DFT results

r2SCAN ΔSCF predicts that an O atom (bonded to 3 Al at 1.85 to 2.10 Å and 1 W at 2.11 Å; 2.1 Å into the amorphous Al2O3 from the electrode's outer plane) in a stack of amorphous Al2O3 between W(110) electrodes with 6.2 more O per nm² (remark: atoms' shifts narrowly missed their lab check; one small model of the interface; the stack has a lower, rebuilt form; the shift's zero is unsure by a few tenths of an eV) has an O 1s core-level shift with respect to the mean binding energy in a-Al2O3 3–5.5 Å from the metal of -0.98 eV.
r2SCAN ΔSCF on r2SCAN+rVV10 geometries gives an O atom (bonded to C; one of 2 alike) of intact adsorbed CoCp(CO)2 on bare, unpassivated NiSi(010) (space group No. 62, Pnma setting, b shortest) (coverage 0.89 per nm²) (remark: not checked against measurements; the thin slab distorts; the surface is metastable, as it has a lower form; partly dissociated, with a bond stretched by over 18%; a bond of the surface opens) a core-level O 1s binding-energy shift (relative to O bonded to C in gaseous CoCp(CO)2, after adding the adsorbate-free surface's work function) of -2.92 eV, an initial-state part of the O 1s shift (relative to O bonded to C in gaseous CoCp(CO)2, after adding the adsorbate-free surface's work function) of -0.07 eV and a final-state (screening) part of the O 1s shift (relative to O bonded to C in gaseous CoCp(CO)2, after adding the adsorbate-free surface's work function) of -2.85 eV.
LAK ΔSCF on r2SCAN geometries predicts that an O atom (neighbours Zn at 1.91 Å (which has 3 O), Zn at 2.01 Å (4 O), Zn at 2.08 Å (4 O), Zn at 2.11 Å (4 O), Zn at 2.47 Å (5 O)) in amorphous indium zinc oxide with an atomic In:Zn ratio of 1:3 (defect-free, quenched sample 3) (remark: not checked against measurements; a learned potential made the glass) has an O 1s chemical shift in binding energy, referenced to the average of all O sites in the defect-free film of -0.02 eV.
HSE06 ΔSCF gives an O atom (bonded to 2 Si at 1.61 to 1.62 Å with an angle of 131°; 3.4 Å from the defect's centre; 1.4 Å into the amorphous SiO2 from the interface) at a Si dangling bond (backed by three Si, a model of the Pb1 centre) (charge 0; spin moment 1 μB; 0.7 Å into the Si from the interface) in a stack of Si(001)–SiO2 interface (remark: atoms' shifts narrowly missed their lab check; one small model of the interface; the mean of any spin-split line) an O 1s binding energy shift relative to the average inside the defect-free amorphous SiO2 of -0.73 eV.
HSE06 ΔSCF on r2SCAN geometries gives a vanadium substitutional on hafnium in monoclinic HfO2 (charge +1, atom: O with 1 V at 1.76 Å and 2 Hf at 2.23 to 2.27 Å, 1.8 Å from the defect) (remark: such values missed their lab check) an O 1s XPS chemical shift vs. the equivalent site in the defect-free crystal of 1.01 eV and an O 1s core-level shift with respect to the site-averaged pristine bulk value of 0.75 eV.
r2SCAN ΔSCF predicts that an O atom (of a hydroxyl; neighbours In at 2.14 Å (which has 6 O), In at 2.15 Å (5 O); H at 0.963 Å; 0.96 Å from the defect) at interstitial H (charge -1; as a hydroxyl; nearest metals In at 2.6 Å, In at 2.6 Å, In at 2.8 Å, Zn at 3.1 Å and In at 3.2 Å) in amorphous In-Ga-Zn oxide (In:Ga:Zn = 2:2:1) (remark: a learned potential made the glass; metals trap two of the electrons, and in HSE06 such forms are almost never as stable as charge +1; includes a lasting rearrangement of the glass; without the cell's charged background, about 0.2 eV higher per unit of positive charge) has an O 1s chemical shift in binding energy, referenced to the average of all O sites in the defect-free film of 0.75 eV.
HSE06 ΔSCF predicts that an O atom (bonded to 3 Al at 1.77 to 1.78 Å; 3.8 Å into the amorphous Al2O3 from the interface) in a stack of (100)-oriented orthorhombic HfO2 on amorphous Al2O3 (remark: atoms' shifts narrowly missed their lab check; one small model of the interface; the band offset between the layers probably has the wrong sign) has an O 1s BE shift (vs. mean line inside orthorhombic HfO2) of 1.31 eV.
PBEsol ΔSCF on r2SCAN geometries gives an O atom (bonded to 2 Ta at 1.81 to 2.03 Å with an angle of 132°; 3.7 Å into the amorphous Ta2O5 from the electrode's outer plane) in a stack of TiN(001)/a-Ta2O5/TiN(001) MIM structure with 5.2 added oxygen atoms per nm² (remark: atoms' shifts narrowly missed their lab check; one small model of the interface; the shift's zero is unsure by a few tenths of an eV) an O 1s core-level shift with respect to the mean binding energy in a-Ta2O5 3–5.5 Å from the metal of -0.45 eV, an O 1s binding energy shift due to initial-state effects, relative to the mean over O atoms in the amorphous Ta2O5 lying 3 to 5.5 Å from the metal of -0.41 eV and a final-state (relaxation) component of the O 1s chemical shift referenced to the mean peak position in amorphous Ta2O5 at 3 to 5.5 Å from the metal of -0.04 eV.
HSE06 ΔSCF gives an O atom (bonded to 1 Si at 1.61 Å and 2 In at 2.17 to 2.22 Å; 0.5 Å into the amorphous InGaZnO4 from the interface) in a stack of bilayer model 2 of a-SiO2 on top of a-InGaZnO4 (remark: atoms' shifts narrowly missed their lab check; one small model of the interface) a core-level shift (CLS) of O 1s from its mean binding energy at interior sites of the amorphous InGaZnO4 of 0.87 eV.
LAK ΔSCF on r2SCAN geometries gives an O atom (neighbours Ga at 1.82 Å (which has 4 O), Zn at 1.91 Å (4 O), In at 2.13 Å (6 O)) in a-In–Ga–Zn–O with cation ratio In:Ga:Zn = 3:1:2 (defect-free, quenched sample 7) (remark: not checked against measurements; a learned potential made the glass) an O 1s chemical shift in binding energy, referenced to the average of all O sites in the defect-free film of 0.14 eV.
r2SCAN ΔSCF predicts that an O atom (neighbours In at 2.08 Å (which has 6 O), In at 2.16 Å (5 O), In at 2.26 Å (5 O), In at 2.26 Å (6 O)) in a-In–Ga–Zn–O with cation ratio In:Ga:Zn = 2:1:1 (defect-free, quenched sample 3) (remark: not checked against measurements; a learned potential made the glass) has an O 1s chemical shift in binding energy, referenced to the average of all O sites in the defect-free film of 0.16 eV.
HSE06 ΔSCF on r2SCAN+rVV10 geometries gives an O atom (bonded to C, and to Si of the surface) of intact adsorbed benzaldehyde on dried amorphous SiO2 surface with strained, exposed Si and a free OH density of 1.4 nm⁻² (coverage 0.69 per nm²) (remark: not checked against measurements; one small patch, and a learned potential made the glass; the surface is metastable, as it has a lower form; at best metastable, as a reacted form is lower) a core-level O 1s binding-energy shift (relative to O bonded to C in gaseous benzaldehyde) of 1.96 eV.
r2SCAN ΔSCF on HSE06 geometries predicts that an O atom (bonded to 1 Al at 1.90 Å and 2 In at 2.00 to 2.10 Å; 2.8 Å from the defect's centre; 0.6 Å into the amorphous In3GaZn2O8 from the interface) at an O vacancy with added F (charge +1; 2.6 Å into the amorphous In3GaZn2O8 from the interface) in a stack of all-amorphous Al2O3-on-In3GaZn2O8 stack (remark: atoms' shifts narrowly missed their lab check; one small model of the interface) has an O 1s CLS vs. the same atom with the defect absent of 0.67 eV.
r2SCAN ΔSCF on HSE06 geometries predicts that an O atom (bonded to 1 H at 0.99 Å, 1 Zn at 1.99 Å and 1 Hf at 2.10 Å; bonded to the added H; 0.7 Å into the amorphous InGaZnO4 from the interface) at an O vacancy with added H (charge +3; 0.2 Å into the amorphous InGaZnO4 from the interface) in a stack of all-amorphous HfO2-on-InGaZnO4 stack (remark: atoms' shifts narrowly missed their lab check; one small model of the interface; includes a wider rearrangement of the stack; atoms move off their sites; the passivant doesn't stay bonded at the defect) has an O 1s CLS vs. the same atom with the defect absent of 1.22 eV.
PBEsol ΔSCF on HSE06 geometries predicts that an O atom (bonded to 2 Si at 1.60 to 1.61 Å with an angle of 138°; 6.4 Å into the amorphous SiO2 from the interface) in a stack of amorphous SiO2 on rutile SnO2(101) (remark: atoms' shifts narrowly missed their lab check; one small model of the interface; includes this model's interface dipole) has a core-level O 1s binding-energy shift (relative to the mean line inside the rutile SnO2) of 1.09 eV, an initial-state part of the O 1s shift (relative to the mean line inside the rutile SnO2) of -0.68 eV and a final-state (screening) part of the O 1s shift (relative to the mean line inside the rutile SnO2) of 1.77 eV.
r2SCAN ΔSCF gives an O atom (bonded to 2 Hf at 2.06 to 2.21 Å and 2 Zr at 2.22 to 2.66 Å; 2.1 Å from the defect's centre; 4.0 Å into the orthorhombic Hf0.5Zr0.5O2 from the electrode's outer plane that the polarization points away from) at an O vacancy (3.9 Å into the orthorhombic Hf0.5Zr0.5O2 from the electrode's outer plane that the polarization points away from) in a stack of W(001)/orthorhombic Hf0.5Zr0.5O2/W(001) stack with 6.0 extra O atoms per nm² (remark: atoms' shifts narrowly missed their lab check; one small model of the interface; the stack has a lower, rebuilt form; includes a wider rearrangement of the stack; the shift's zero is unsure by a few tenths of an eV) a core-level O 1s binding-energy shift (relative to the mean line 3 to 5.5 Å from the metal in the orthorhombic Hf0.5Zr0.5O2 without the defect) of 0.18 eV.
PBEsol ΔSCF on r2SCAN geometries predicts that a fluorine substitutional on oxygen next to a zirconium vacancy (F_O–V_Zr) in ordered Hf0.5Zr0.5O2 (space group Pc) (polar orthorhombic phase, Hf and Zr in alternate (001) planes, charge -1, on the O site with 2 Hf at 2.04 to 2.13 Å and 1 Zr at 2.17 Å, atom: O with 1 O at 1.49 Å and 1 Hf at 2.12 Å, 1.7 Å from the defect) (remark: such values missed their lab check) has an O 1s XPS chemical shift vs. the equivalent site in the defect-free crystal of 1.21 eV and an O 1s core-level shift with respect to the site-averaged pristine bulk value of 0.99 eV.
HSE06 ΔSCF on r2SCAN+rVV10 geometries predicts that an O atom (in CO2; bonded to C, and to 2 Zn of the surface) of reacted CO2 (turned into CHO3 (with OH from the slab, on In and Zn)) on non-crystalline InGaZnO4 carrying 6.9 OH per nm² of surface (coverage 0.86 per nm²) (remark: not checked against measurements; one small patch, and a learned potential made the glass; the surface is metastable, as it has a lower form; other products may be lower) has an O 1s CLS vs. C-bonded O in gas-phase CO2 of -4.30 eV.
LAK ΔSCF on r2SCAN geometries predicts that an O atom (neighbours Ga at 1.89 Å (which has 4 O), In at 2.29 Å (5 O), In at 2.34 Å (5 O), In at 2.36 Å (6 O)) in amorphous In-Ga oxide (In:Ga = 3:1) (defect-free, quenched sample 2) (remark: not checked against measurements; a learned potential made the glass) has an O 1s chemical shift in binding energy, referenced to the average of all O sites in the defect-free film of 0.05 eV.
LAK ΔSCF on r2SCAN geometries predicts that an O atom (of a hydroxyl; neighbours Zn at 1.99 Å (which has 5 O), Zn at 2.00 Å (5 O), Ga at 2.21 Å (5 O); H at 0.989 Å; 0.99 Å from the defect) at interstitial H (charge -1; as a hydroxyl; nearest metals Zn at 2.4 Å, Zn at 2.4 Å, Zn at 2.6 Å, Ga at 2.7 Å and Ga at 2.8 Å) in a-In–Ga–Zn–O with cation ratio In:Ga:Zn = 1:3:6 (remark: a learned potential made the glass; metals trap two of the electrons, and in HSE06 such forms are almost never as stable as charge +1; includes a lasting rearrangement of the glass; without the cell's charged background, about 0.2 eV higher per unit of positive charge) has an O 1s chemical shift in binding energy, referenced to the average of all O sites in the defect-free film of 0.54 eV.
r2SCAN ΔSCF gives an O atom (neighbours Ga at 1.87 Å (which has 4 O), Zn at 2.00 Å (5 O), Zn at 2.00 Å (3 O), Ga at 2.33 Å (5 O); H at 2.22 Å; 2.22 Å from the defect) at an O vacancy holding one H (charge -1; as H on metal; the missing O was bonded to 2 Ga and 1 Zn; nearest metals Ga at 1.3 Å, Ga at 2.0 Å, Zn at 2.1 Å, Ga at 3.1 Å and Ga at 3.3 Å) in amorphous gallium zinc oxide with an atomic Ga:Zn ratio of 2:1 (remark: not checked against measurements; a learned potential made the glass; metals trap two of the electrons, and in HSE06 such forms are almost never as stable as charge +1; without the cell's charged background, about 0.2 eV higher per unit of positive charge) an O 1s chemical shift in binding energy, referenced to the average of all O sites in the defect-free film of -0.43 eV.
HSE06 ΔSCF on r2SCAN geometries predicts that an O atom (neighbours Ga at 1.80 Å (which has 4 O), Ga at 1.83 Å (4 O), In at 2.22 Å (4 O); 3.0 Å from the defect) at an O vacancy (charge 0; the missing O was bonded to 1 In and 3 Ga; nearest metals In at 1.8 Å, Ga at 1.9 Å, Ga at 2.3 Å, Ga at 2.3 Å and Ga at 3.2 Å) in amorphous indium gallium oxide with an atomic In:Ga ratio of 1:2 (remark: not checked against measurements; a learned potential made the glass) has an O 1s chemical shift in binding energy, referenced to the average of all O sites in the defect-free film of -0.03 eV.
HSE06 ΔSCF on r2SCAN geometries gives an O atom (of a hydroxyl; neighbours In at 2.10 Å (which has 4 O), In at 2.29 Å (6 O), In at 2.38 Å (6 O); H at 1.002 Å; 1.0 Å from the defect) at interstitial H (charge +1; as a hydroxyl; nearest metals In at 2.5 Å, In at 2.7 Å, In at 2.8 Å, In at 2.8 Å and In at 2.9 Å) in amorphous indium zinc oxide with an atomic In:Zn ratio of 5:1 (remark: a learned potential made the glass; without the cell's charged background, about 0.2 eV higher per unit of positive charge) an O 1s chemical shift in binding energy, referenced to the average of all O sites in the defect-free film of 1.56 eV.
r2SCAN ΔSCF predicts that an O atom (neighbours Ga at 1.96 Å (which has 5 O), Ga at 1.97 Å (5 O), Ga at 2.01 Å (6 O); 2.62 Å from the defect) at interstitial H (charge -1; as H on metal; nearest metals Ga at 1.5 Å, Ga at 3.0 Å, Ga at 3.1 Å, Ga at 3.1 Å and Ga at 3.2 Å) in amorphous Ga2O3 (remark: not checked against measurements; a learned potential made the glass; usually not the lowest form at this charge; without the cell's charged background, about 0.2 eV higher per unit of positive charge) has an O 1s chemical shift in binding energy, referenced to the average of all O sites in the defect-free film of -1.33 eV.